Computed values

COOH adsorbed on the Ru(0001) surface with 1.9 preadsorbed EtCp ligands per nm², 1.59 nm² surface supercell by optB88-vdW//rev-vdW-DF2 (remark: the same calculation in rev-vdW-DF2 missed its lab check on clean surfaces) -> formation energy w.r.t. H2O(g) + CH4(g) + H2(g) 0.93 eV